Q: What does r2SCAN give for H at the Σ11(332)[1-10] STGB in bcc Mo (interstitial dopant, areal concentration 1.07×10¹⁸ m⁻²)?
A: The nearest-neighbor H-Mo distance (shortest) is 1.99 Å, the Q_Bader of solute H is -0.48 e and the change in grain boundary normal expansion with respect to the clean boundary is 0.02 Å.